CH₃C(O)₂CHC(CH)O* dissociation to CH₃C(O)₂CHC(C)O* + H* at the (100) surface of iridium by r2SCAN+rVV10//rev-vdW-DF2 (remark: not checked against measurements) -> energy of reaction with all species adsorbed separately 0.00 eV